Computed values

[an estimate of Ce³⁺'s light (r2SCAN+U ΔSCF and a learned potential's force constants, scaled to measurement)] LaB2O4Cl (space group P-1): estimated Eem (Ce³⁺, 5d→4f) = 4.12 eV